{"formula": "Fe₂Pd₇", "sg": "Fmmm", "xc": "HSEsol", "DOS near EF (about ±0.2 eV) [states/eV per atom]": 0.320, "spin polarisation in the vicinity of the Fermi level [%]": -37.16, "maximum spin magnetic moment on a single atom [μB]": 3.803}
{"formula": "Mo₄TaW₃", "sg": "Pmmm", "case": "V_Ta (q = 0), 32-atom cell, from the pure elements", "xc": "r2SCAN", "energy of formation [eV]": 4.60}
{"formula": "RuTa₃", "sg": "Pm3̄n", "case": "Mn_Ru, 1 in 8", "xc": "r2SCAN", "lattice parameter a [Å]": 5.126, "mean dopant-site bond length (CN = 12) [Å]": 2.840, "change in cell volume per atom [%]": -0.522}
{"formula": "Tl2MnBr4Cl2", "sg": "I4/mmm", "xc": "PBEsol", "cell volume per atom [Å³ per atom]": 26.8}
{"formula": "PtAgBi6", "sg": "R-3", "case": "(11-20) surface, 3.5 Å film", "xc": "PBEsol", "vacuum work function [eV]": 4.38}
{"formula": "As₂La₄O₄P₂PdPt₃", "sg": "Fmm2", "xc": "r2SCAN", "remark": "doubtful: the cell and its end members may not have kept one structure", "formation energy referenced to the P4mm phases of La₂Pd₂PAsO₂ and La₂Pt₂PAsO₂ [meV/atom]": -6.725}
{"formula": "MgCo4Sn6", "sg": "I-42m", "xc": "LDA", "DOS near EF (about ±0.4 eV) [states/eV per atom]": 0.456}
{"formula": "CoAu2CuSn4", "sg": "P3m1", "case": "(11-20) surface, 10.3 Å film", "xc": "PBEsol", "E_surf [J m⁻²]": 1.01}
{"formula": "FeGaV", "sg": "I4mm", "case": "(110) surface, 14.1 Å film", "xc": "MACE-MPA-0 (machine-learned potential)", "E_surf [J m⁻²]": 1.82}
{"formula": "aluminium", "case": "(0001) film, about 14 Å thick, with In for the outermost Al", "xc": "PBEsol", "vacuum work function [eV]": 3.88}
{"formula": "As₄Au₂Ba₃Zn₂", "sg": "P3̄m1", "case": "Mg_Au, 1 in 6", "xc": "HSE06", "calculated energy gap between occupied and unoccupied states [eV]": 0.000}
{"formula": "B₂Co₉Ge₄", "sg": "I4̄2m", "case": "Oᵢ (q = 0), 30-atom cell", "xc": "HSE06", "DOS near EF (about ±0.4 eV) [states/eV per atom]": 0.171, "spin polarisation in the vicinity of the Fermi level [%]": 11.81, "total spin magnetic moment of the cell [μB]": 20.16, "maximum spin magnetic moment on a single atom [μB]": 1.522}